Formula & Symmetry & Theory & Mean density of states in a window of roughly ±0.4 eV centred on E$_{F}$ [states/eV per atom] \\
\hline
Nb1 Si8 Ti2 Zr1 & Cm & PBEsol & 0.339 \\